According to r2SCAN, Rb2Ir3NbO12 (space group C2) has an average Rb Bader charge of 0.92 e, an average Ir Bader charge of 2.29 e, an average Nb Bader charge of 2.86 e and an average O Bader charge of -0.97 e.
At the r2SCAN level, Y5Zn4Al (space group P4/mmm) shows a worst-axis ρ0λ of 25.6 ×10⁻¹⁶ Ω m².
According to r2SCAN, Al₅Ru₆Fe (space group No. 65) has an average Fe Bader charge of 0.54 e, an average Ru Bader charge of -1.81 e and an average Al Bader charge of 2.06 e.
According to r2SCAN, AuPd₉Ta₂ (space group No. 123) has a Drude plasma frequency of 2.94 eV, a root-mean-square Fermi velocity of 5.19 ×10⁵ m/s, a product of resistivity and mean free path of 32.1 ×10⁻¹⁶ Ω m², a minimum unscreened plasma frequency of 1.83 eV, a max. plasma freq. of 3.36 eV and a resistivity–mean free path product along the best axis of 24.8 ×10⁻¹⁶ Ω m².